{"formula": "thermal atomic layer deposition of Ni2Al3 from sequential pulses of NiCl2 and AlH3(N(CH3)3) on the Al-terminated Ni2Al3(10-11) surface", "case": "doses: 10 Pa for 2 s then 100 Pa for 10 s, with 5 s purges", "xc": "a mean-field microkinetic model on optB88-vdW//rev-vdW-DF2 (worse than guessing on published processes)", "remark": "this model missed its lab check; growth may be false or begin too cold, as the functionals may put it too far downhill; growth from the precursor alone may be false; some by-products' volatility is assumed; unlimited, CVD-like growth from an endless supply of gas, off the film's composition, with solid C favoured; the amount may depend on the film's assumed reach; the co-reactant alone keeps depositing its own metal", "net per-cycle Al growth at 300 °C [atoms/nm²]": 9e+06, "net per-cycle Ni growth at 300 °C [atoms/nm²]": 31, "net per-cycle Al growth at 400 °C [atoms/nm²]": 1.1e+07, "net per-cycle Ni growth at 400 °C [atoms/nm²]": 34}